DFT results

[r2SCAN] H_O in a-InGaZnO4 (cooling rate 270 K/ps), q = -1, H–Ga = 1.55 Å, nearest O at 2.79 Å from H (remark: a learned potential made the glass; this method's wavenumbers just missed their lab check): highest harmonic wavenumber of H = 1926 cm-1, Bader charge of H = -0.40 e